At the PBEsol (partly with r2SCAN force constants) + T-matrix and Boltzmann transport level, beryllium on the gallium site (Be_Ga) in monoclinic gallium oxide (tetrahedrally coordinated Ga site, charge state +1, free-carrier scattering neglected, defect concentration 1 × 10²⁰ cm⁻³) (remark: the same calculation in r2SCAN missed its lab check on dopants that give free carriers; the defect's scattering is probably a little low; the longest shear waves are probably too slow) shows an average phonon-defect relaxation rate 1/τ at 1 THz, force-constant change only of 1.3 ns⁻¹.